Relaxed structures from a DFT study of B on C's site next to Sc on Si's site in SiC (P63mc)

They can include metastable forms and reference structures, such as a clean host or a free molecule. Learned potentials proposed many of the starting structures, and made any amorphous part.

A periodic cell (BC199ScSi199, charge -2), relaxed in r2SCAN:
400
Lattice="15.3893 0 0 -7.6947 13.3275 0 0 0 20.1545" pbc="T T T"
Si 6.157 0.002 -0.002
Si -1.539 2.667 -0.001
Si 1.538 2.667 -0.001
Si 10.77 2.666 -0.002
Si -3.078 5.332 0.001
Si -0.001 5.332 0
Si 3.077 5.332 0.001
Si 6.156 5.329 -0.002
Si 9.233 5.329 -0.002
Si -4.616 7.996 -0.001
Si -1.539 7.997 0
Si 1.538 7.997 0
Si 4.615 7.996 -0.001
Si -6.156 10.662 -0.002
Si -3.077 10.662 -0.001
Si -0.001 10.661 0.001
Si 3.076 10.662 -0.001
Si 6.155 10.662 -0.002
C -0.001 0 1.887
C 3.076 0 1.885
C 6.155 0.001 1.889
C 9.233 0.001 1.889
C 12.312 0 1.885
C -1.538 2.666 1.887
C 1.537 2.666 1.887
C 4.617 2.665 1.889
C 7.694 2.666 1.888
C 10.771 2.665 1.889
C -3.077 5.332 1.889
C 0 5.332 1.889
C 3.076 5.332 1.889
C 6.156 5.331 1.889
C 9.232 5.331 1.889
C -4.616 7.998 1.887
C -1.539 7.997 1.889
C 1.538 7.997 1.889
C 4.615 7.998 1.887
C 7.694 7.999 1.885
C -6.156 10.663 1.887
C -3.079 10.661 1.887
C -0.001 10.661 1.889
C 3.078 10.661 1.887
C 6.155 10.663 1.887
Si -0.001 1.777 2.519
Si 3.076 1.776 2.516
Si 6.158 1.779 2.524
Si 9.23 1.779 2.524
Si 12.312 1.776 2.516
Si -1.54 4.443 2.521
Si 1.539 4.443 2.521
Si 4.616 4.443 2.52
Si 7.694 4.44 2.524
Si 10.772 4.443 2.52
Si -3.079 7.108 2.521
Si -0.001 7.108 2.521
Si 3.078 7.108 2.521
Si 6.156 7.11 2.516
Si 9.233 7.11 2.516
Si -4.618 9.774 2.519
Si -1.539 9.774 2.521
Si 1.538 9.774 2.521
Si 4.617 9.774 2.519
Si 7.694 9.774 2.519
Si -6.156 12.439 2.519
Si -3.08 12.439 2.516
Si 0 12.439 2.52
Si 3.079 12.439 2.516
Si 6.155 12.439 2.519
C -0.001 1.776 4.411
C 3.073 1.774 4.406
C 6.157 1.779 4.419
C 9.231 1.779 4.419
C 12.316 1.774 4.406
C -1.539 4.443 4.415
C 1.538 4.443 4.415
C 4.615 4.443 4.411
C 7.694 4.441 4.419
C 10.773 4.444 4.411
C -3.079 7.109 4.415
C -0.001 7.108 4.416
C 3.078 7.109 4.415
C 6.156 7.114 4.406
C 9.233 7.114 4.406
C -4.619 9.775 4.411
C -1.54 9.774 4.415
C 1.539 9.774 4.415
C 4.617 9.775 4.411
C 7.694 9.775 4.412
C -6.158 12.439 4.412
C -3.083 12.437 4.406
C 0 12.438 4.411
C 3.082 12.437 4.406
C 6.157 12.439 4.412
Si -0.001 0 5.039
Si 3.076 0 5.038
Si 12.312 0 5.038
Si -1.539 2.664 5.038
Si 1.538 2.664 5.038
Si 4.61 2.662 5.033
Si 10.778 2.662 5.033
Si -0.001 5.331 5.041
Si 3.079 5.33 5.042
Si 6.155 5.338 5.033
Si 9.233 5.338 5.033
Si 12.309 5.33 5.042
Si -4.619 7.999 5.038
Si -1.54 7.997 5.041
Si 1.539 7.997 5.041
Si 4.618 7.999 5.038
Si 7.694 7.998 5.038
Si -6.157 10.663 5.039
Si -3.081 10.663 5.038
Si -0.001 10.664 5.042
Si 3.08 10.663 5.038
Si 6.156 10.663 5.039
Si -1.545 13.324 5.033
Si 1.544 13.325 5.033
Si 7.694 2.666 5.074
C -0.001 -0.001 6.926
C -1.535 2.664 6.923
C 1.534 2.664 6.922
C 4.598 2.659 6.904
C 10.79 2.659 6.904
C -3.078 5.331 6.929
C -0.001 5.331 6.927
C 3.077 5.331 6.929
C 6.152 5.351 6.904
C 9.236 5.351 6.904
C -4.617 8.002 6.923
C -1.54 7.997 6.927
C 1.539 7.997 6.927
C 4.616 8.002 6.923
C 7.694 8 6.925
C -6.157 10.663 6.926
C -3.082 10.66 6.923
C -0.001 10.662 6.929
C 3.081 10.66 6.922
C 6.156 10.663 6.926
C -4.62 13.326 6.925
C -1.555 13.316 6.904
C 1.554 13.316 6.904
C 4.619 13.326 6.925
C 7.694 2.666 6.983
Si 7.694 0.828 7.556
Si 1.538 0.888 7.56
Si 4.618 0.89 7.557
Si 10.77 0.89 7.557
Si 13.85 0.888 7.56
Si -0.001 3.552 7.56
Si 3.071 3.551 7.565
Si 6.103 3.585 7.556
Si 9.285 3.585 7.556
Si 12.317 3.551 7.565
Si -1.54 6.22 7.561
Si 1.539 6.22 7.561
Si 4.616 6.227 7.565
Si 7.694 6.218 7.557
Si 10.772 6.227 7.565
Si -3.081 8.887 7.56
Si -0.001 8.886 7.561
Si 3.08 8.887 7.56
Si 6.155 8.886 7.56
Si 9.233 8.886 7.56
Si -1.546 11.547 7.565
Si 1.544 11.547 7.565
Si -4.618 11.551 7.56
Si 4.617 11.551 7.56
Si 7.694 11.551 7.56
C 7.694 0.621 9.365
C 5.923 3.688 9.365
C 9.465 3.688 9.365
C 1.535 0.887 9.454
C 4.617 0.89 9.451
C 10.771 0.89 9.451
C 13.853 0.887 9.454
C -0.001 3.555 9.452
C 3.026 3.553 9.454
C 12.362 3.553 9.454
C -1.535 6.223 9.453
C 1.534 6.223 9.453
C 7.694 6.219 9.451
C 4.592 6.265 9.454
C 10.796 6.265 9.454
C -3.078 8.885 9.452
C -0.001 8.88 9.453
C 3.077 8.885 9.452
C 6.155 8.889 9.454
C 9.233 8.889 9.454
C -4.621 11.549 9.454
C -1.566 11.508 9.454
C 1.565 11.508 9.454
C 4.62 11.549 9.454
C 7.694 11.551 9.454
Sc 7.694 2.666 9.907
Si -0.001 -0.001 10.079
Si 3.081 0.003 10.078
Si 12.307 0.003 10.078
Si -1.523 2.666 10.08
Si 1.522 2.666 10.08
Si 4.581 2.686 10.076
Si 10.807 2.686 10.076
Si -3.075 5.334 10.075
Si -0.001 5.331 10.076
Si 3.073 5.334 10.075
Si 6.12 5.352 10.076
Si 9.268 5.352 10.076
Si -4.609 8.011 10.08
Si -1.54 7.997 10.076
Si 1.539 7.997 10.076
Si 4.608 8.011 10.08
Si 7.694 7.992 10.078
Si -3.087 10.648 10.08
Si 3.085 10.648 10.08
Si -6.157 10.663 10.079
Si -0.001 10.658 10.075
Si 6.156 10.663 10.079
Si -1.54 13.287 10.076
Si 1.538 13.287 10.076
C -0.001 -0.001 11.969
C -1.526 2.663 11.97
C 1.524 2.663 11.97
C 4.572 2.665 11.967
C 10.816 2.665 11.967
C -3.075 5.333 11.967
C -0.001 5.332 11.966
C 3.074 5.333 11.967
C 6.134 5.37 11.967
C 9.254 5.37 11.967
C -4.613 8.01 11.97
C -1.539 7.997 11.966
C 1.538 7.997 11.966
C 4.612 8.01 11.97
C 7.694 8.003 11.969
C -6.157 10.663 11.969
C -3.088 10.652 11.97
C -0.001 10.658 11.967
C 3.087 10.652 11.97
C 6.156 10.663 11.969
C -4.622 13.325 11.969
C -1.562 13.29 11.967
C 1.561 13.29 11.967
C 4.621 13.325 11.969
B 7.694 2.666 12.076
Si -0.001 1.777 12.6
Si 3.067 1.781 12.596
Si 6.135 1.766 12.588
Si 9.253 1.766 12.588
Si 12.322 1.781 12.596
Si -1.54 4.442 12.594
Si 1.539 4.442 12.593
Si 4.624 4.439 12.592
Si 10.765 4.439 12.592
Si 7.694 4.466 12.588
Si -3.08 7.108 12.594
Si -0.001 7.108 12.593
Si 3.079 7.108 12.594
Si 6.147 7.116 12.596
Si 9.241 7.116 12.596
Si -4.618 9.774 12.6
Si -1.54 9.775 12.594
Si 1.539 9.775 12.593
Si 4.616 9.774 12.6
Si 7.694 9.774 12.596
Si -6.156 12.44 12.596
Si -3.081 12.428 12.596
Si -0.001 12.448 12.592
Si 3.08 12.428 12.596
Si 6.155 12.44 12.596
C -0.001 1.776 14.498
C 3.067 1.775 14.497
C 6.119 1.757 14.518
C 9.269 1.757 14.518
C 12.321 1.775 14.497
C -1.539 4.443 14.494
C 1.538 4.443 14.494
C 4.619 4.441 14.497
C 10.769 4.441 14.497
C 7.694 4.484 14.518
C -3.079 7.109 14.494
C -0.001 7.108 14.492
C 3.077 7.109 14.494
C 6.152 7.118 14.497
C 9.236 7.118 14.497
C -4.618 9.775 14.498
C -1.54 9.774 14.494
C 1.539 9.774 14.494
C 4.617 9.774 14.498
C 7.694 9.776 14.495
C -6.158 12.438 14.495
C -3.085 12.432 14.497
C -0.001 12.443 14.497
C 3.084 12.432 14.497
C 6.157 12.438 14.495
Si 7.694 2.666 15.048
Si -0.001 0 15.115
Si 3.077 0 15.113
Si 6.147 0.002 15.119
Si 9.241 0.002 15.119
Si 12.311 0 15.113
Si -1.539 2.665 15.115
Si 1.538 2.665 15.115
Si 4.614 2.658 15.119
Si 10.774 2.658 15.119
Si -0.001 5.331 15.112
Si 3.083 5.328 15.112
Si 6.161 5.338 15.119
Si 9.227 5.338 15.119
Si 12.305 5.328 15.112
Si -4.618 7.998 15.115
Si -1.54 7.997 15.112
Si 1.539 7.997 15.112
Si 4.617 7.998 15.115
Si 7.694 7.997 15.113
Si -6.157 10.663 15.115
Si -3.08 10.663 15.115
Si -0.001 10.669 15.112
Si 3.078 10.663 15.115
Si 6.156 10.663 15.115
C -0.001 0 17.007
C 3.077 0 17.007
C 12.311 0 17.007
C -1.539 2.667 17.008
C 1.538 2.667 17.008
C 4.61 2.669 17.014
C 7.694 2.666 16.985
C 10.778 2.669 17.014
C -3.077 5.332 17.007
C -0.001 5.332 17.005
C 3.076 5.332 17.007
C 6.15 5.335 17.014
C 9.239 5.335 17.014
C -4.616 7.997 17.008
C -1.539 7.997 17.005
C 1.538 7.997 17.005
C 4.615 7.997 17.008
C 7.694 7.997 17.007
C -6.156 10.662 17.007
C -3.078 10.661 17.008
C -0.001 10.661 17.007
C 3.076 10.661 17.008
C 6.155 10.662 17.007
C -1.54 13.321 17.014
C 1.539 13.321 17.014
Si 1.539 0.89 17.634
Si 4.619 0.89 17.634
Si 7.694 0.895 17.625
Si 10.769 0.89 17.634
Si 13.849 0.89 17.634
Si -0.001 3.555 17.635
Si 3.078 3.556 17.637
Si 6.16 3.552 17.626
Si 9.228 3.552 17.626
Si 12.31 3.556 17.637
Si -1.54 6.22 17.633
Si 1.539 6.22 17.633
Si 4.616 6.218 17.637
Si 7.694 6.217 17.634
Si 10.773 6.218 17.637
Si -3.078 8.885 17.635
Si -0.001 8.886 17.633
Si 3.077 8.885 17.635
Si 6.155 8.884 17.634
Si 9.233 8.884 17.634
Si -4.616 11.551 17.634
Si -1.538 11.551 17.637
Si 1.537 11.551 17.637
Si 4.615 11.551 17.634
Si 7.694 11.551 17.634
C 1.538 0.89 19.531
C 4.616 0.889 19.532
C 7.694 0.89 19.529
C 10.773 0.889 19.532
C 13.85 0.89 19.531
C -0.001 3.556 19.532
C 3.076 3.556 19.535
C 6.156 3.554 19.529
C 9.232 3.554 19.529
C 12.312 3.556 19.535
C -1.539 6.22 19.531
C 1.538 6.22 19.531
C 4.614 6.22 19.535
C 7.694 6.22 19.532
C 10.774 6.22 19.535
C -3.077 8.885 19.532
C -0.001 8.885 19.531
C 3.076 8.885 19.532
C 6.154 8.885 19.531
C 9.234 8.885 19.531
C -1.539 11.549 19.535
C 1.538 11.549 19.535
C -4.617 11.55 19.531
C 4.616 11.55 19.531
C 7.694 11.551 19.531
Si -0.001 0.001 20.152
Si 3.078 0.001 20.152
Si 9.232 0.002 20.152
Si 12.311 0.001 20.152
Si 4.618 2.666 20.152
Si 7.694 2.666 20.152
Si 7.694 7.996 20.152
